## unmodified ruthenium (0001), ordered monolayer of the thiol C4H10S (R-SH → RS* + ½ H2, R = butyl), molecular coverage 4.54 nm⁻², 2 per periodic cell
rev-vdW-DF2 results
remark: this kind of calculation missed its lab check; such changes were mostly too negative
coating-induced work function change: -2.34 eV

## amorphous mixed oxide of indium, gallium and zinc in the atomic proportions 2:2:1, O atom (bonded to 3 In and 1 Zn at 1.98 to 2.24 Å), sample 1, generated by quenching, no defect introduced
r2SCAN with semicore states results
remark: such values missed their lab check; a learned potential made the glass; the sign means little, as η is near 1
¹⁷O quadrupole coupling constant (C_Q): -1.56 MHz

## w-AlN(0001) capacitor with RuO$_{2}$-terminated SrRuO$_{3}$(001) electrodes under short-circuit boundary conditions, 8 cation planes thick, cubic perovskite SrRuO3 strained to fit the film, single domain
r2SCAN+rVV10 results
remark: not checked against measurements; an electrode reconstructed; an interface reacted; sensitive to spin
electric flux density at the center of the film: 130.5 μC/cm2

## 5-layer stack of BN in Ab Ba Ac Ca Ac stacking, sites labeled bottom to top, uppercase for anions and lowercase for cations
rev-vdW-DF2 results
remark: not checked against measurements
lattice constant (fixed at the monolayer value): 2.509 Å
interlayer binding energy per van der Waals gap: 21.20 meV/Å^2
potential step (top vacuum minus bottom vacuum): 143.0 mV
out-of-plane polarization P_2D (positive upward): 1.266 pC/m

## the reaction Ta(C2H4)I4* → TaI4* + C2H4* on Al-terminated Al3Ta(110)
optB88-vdW//rev-vdW-DF2 results
remark: this method puts whole depositions too far uphill
surface reaction energy ΔE, each adsorbate in its own cell: -0.82 eV

## a-InGaO (In:Ga = 1:5), In atom (neighbours O at 2.06, 2.08, 2.10 and 2.27 Å; nearest metal Ga at 3.02 Å; 1.94 Å from the defect) at an O vacancy (charge +1; the missing O was bonded to 1 In and 2 Ga; nearest metals Ga at 1.7 Å, In at 1.9 Å, Ga at 2.3 Å, Ga at 3.2 Å and Ga at 3.4 Å)
HSE06 on r2SCAN geometries results
remark: not checked against measurements; a learned potential made the glass; this method's Ga and In couplings were 30 to 70% too small in two measured radicals; the isotropic part lacks core polarization; this form is never the stable one in HSE06
isotropic hyperfine constant A$_{iso}$ of ¹¹⁵In: 1208 MHz
¹¹⁵In A-tensor principal value (smallest by absolute value): 1152 MHz
¹¹⁵In HFCC (intermediate-magnitude principal component): 1162 MHz
principal hyperfine parameter A$_{ii}$ of ¹¹⁵In (largest in magnitude): 1309 MHz

## star-C4 adsorbed on Al/Sc-terminated Al3Sc(111), star-C4: three bare carbon atoms around a fourth
rev-vdW-DF2 results
adsorbate net charge from Bader charge analysis: -4.63 e
work function change upon adsorption at one adsorbate per 1.16 nm²: 0.35 eV
upper end of the adsorbate's harmonic vibrational spectrum: 1131 1/cm

## clean silicon (001) 2×1 surface with one antimony atom just beneath the site, reaction Si2H6(g) → Si2H5* + H* (dissociative adsorption) at the two atoms of one dimer (bare Si and bare Si), cell cross-section 2.36 nm² parallel to the surface
HSE06-D3(BJ)//r2SCAN+rVV10 results
remark: not checked against measurements; its electronic state is in doubt
E$_{ads}$ of the unreacted molecule (negative = bound): -0.78 eV
E$_{rxn}$ (product vs. separated reactants): -2.58 eV
reaction energy relative to the separated reactants, product at the best site found: -2.85 eV

## amorphous mixed oxide of indium, gallium and zinc in the atomic proportions 2:1:1, Ga atom (neighbours O at 1.86, 1.91, 1.95, 1.97 and 2.02 Å; H at 1.90 Å; nearest metal Zn at 2.86 Å; 1.9 Å from the defect) at interstitial H (charge 0; as H on metal; nearest metals Ga at 1.9 Å, Zn at 2.6 Å, Ga at 2.7 Å, Ga at 2.8 Å and In at 2.9 Å)
HSE06 on r2SCAN geometries results
remark: a learned potential made the glass; this form is never the stable one in HSE06
atomic s spin population ρ$_{s}$ in the PAW sphere: -0.011 electrons
spin-up minus spin-down p occupancy of the atom's PAW sphere: -0.003 electrons
d spin density integrated over the atom's PAW sphere: 0.027 electrons

## SiF$_{3}$N(CH$_{3}$)$_{2}$ on Si-terminated C54-TiSi$_{2}$(111)
detailed balance with unit sticking on rev-vdW-DF2 results
remark: this method missed its lab check on binding energies
log10 k$_{des}$ (s⁻¹) at 200 °C: 12.1
log10 k$_{des}$ (s⁻¹) at 300 °C: 12.9
log10 k$_{des}$ (s⁻¹) at 400 °C: 13.4

## bixbyite indium oxide (Ia$\bar{3}$), Rh on the In site, 8a site, CN = 6 (O), d$_{avg}$ = 2.18 Å
DD-RSH-CAM results
0–0 transition energy for hole capture starting from charge state 0: 1.99 eV
relaxation energy for hole capture in charge state 0: 0.73 eV
mean energy of the phonons coupled to hole capture by a centre of charge 0: 66 meV
lower-bound estimate of the Huang–Rhys parameter S for hole trapping in charge state 0: 11.0
classical hole capture barrier (q = 0): 0.55 eV
emission peak energy for radiative hole capture in charge state 0: 1.26 eV

## the gas-phase reaction PF3 + H2O → PF2(OH) + HF
ωB97M(2)//PBE0-D3(BJ) results
remark: not checked against measurements; the barrier from the reactants' complex may be much higher
Δ‡H (one step, 298 K, from separated reactants): 139.1 kJ/mol